| Formula | Symmetry | System | Theory | Remark | Result | experiment |
|---|---|---|---|---|---|---|
| ordered HfIn$_{0.5}$Al$_{0.5}$ | P4/mmm, #123 | - | r²SCAN | - | a-axis lattice constant 3.031 Å; unit-cell parameter c 8.681 Å; mass density 10.38 g/cm3; mean nearest-neighbour distance 2.956 Å; mean separation ⟨d⟩ between hafnium and its 12 closest neighbors 3.045 Å | - |
| intermetallic MnFe$_{2}$Ga$_{3}$ | Cmmm, #65 | ruthenium-on-iron substitution, substitution level 1/12 | r²SCAN | doubtful: two programs disagree under PBEsol | a-axis lattice constant 3.753 Å | - |
| Sr2CoTeO6 | P21/c | Cr substituting for Co, 1 in 4 | r²SCAN | - | a-axis lattice constant 5.637 Å; cell length b 5.596 Å; unit-cell parameter c 9.746 Å; average distance from the impurity site to the 6 nearest atoms 2.021 Å; relative change in mean atomic volume -0.153 % | - |
| SrPdF$_{5}$ (strontium palladium fluoride) | C2/c, #15 | - | GGA-PBEsol | - | a-axis lattice constant 9.512 Å; cell length b 6.511 Å; unit-cell parameter c 8.407 Å; β (conventional cell) 116.3 ° | - |
| InBa$_{2}$O$_{3}$F | P4/nmm, #129 | - | r²SCAN | - | a-axis lattice constant 4.182 Å; unit-cell parameter c 13.91 Å; mass density 6.230 g/cm3; mean nearest-neighbour distance 2.341 Å; min. internuclear distance 2.116 Å | - |
| CdCrF$_{6}$ (cadmium chromium fluoride) | R$\bar{3}$, #148 | gallium-on-cadmium substitution, substitution level 1/4 | r²SCAN | - | a-axis lattice constant 5.050 Å; unit-cell parameter c 13.92 Å; average distance from the impurity site to the 6 nearest atoms 1.916 Å; relative change in mean atomic volume -3.793 % | - |
| intermetallic La$_{4}$PdZn | P4/mcc, #124 | - | GGA-PBEsol | - | a-axis lattice constant 7.393 Å; unit-cell parameter c 6.047 Å; mass density 7.309 g/cm3; mean nearest-neighbour distance 3.076 Å; min. internuclear distance 3.024 Å | - |
| Cs$_{2}$K$_{2}$HgSb$_{2}$ (cesium potassium mercury antimonide) | R$\bar{3}$m, #166 | - | HSE06 | - | a-axis lattice constant 6.227 Å; unit-cell parameter c 32.01 Å; mass density 3.653 g/cm3; mean nearest-neighbour distance 3.314 Å; min. internuclear distance 2.663 Å | - |
| AlB$_{2}$ (aluminium diboride) | P6/mmm, #191 | copper-on-aluminum substitution, substitution level 1/8 | r²SCAN | - | a-axis lattice constant 2.997 Å; unit-cell parameter c 3.244 Å; average distance from the impurity site to the 12 nearest atoms 2.384 Å; relative change in mean atomic volume -0.255 % | - |
| intermetallic Ti$_{2}$FeIr | Fm$\bar{3}$m, #225 | - | r²SCAN | - | a-axis lattice constant 6.107 Å | - |
| α-LiGaO2 | R-3m | - | GGA-PBEsol | - | a-axis lattice constant 2.916 Å; unit-cell parameter c 14.43 Å; mass density 5.094 g/cm3; mean nearest-neighbour distance 2.038 Å; mean separation ⟨d⟩ between gallium and its 6 closest neighbors 2.004 Å | a = 2.911, c = 14.47 Å (α, trigonal); LiGaO2 (orthorhombic, class 2mm, Pna21): density = 4.19 g/cm³ |
| Ga$_{8}$Pd$_{15}$CoSc$_{4}$Mg$_{4}$ | Imm2, #44 | - | r²SCAN | - | a-axis lattice constant 8.908 Å; cell length b 8.911 Å; unit-cell parameter c 12.35 Å | - |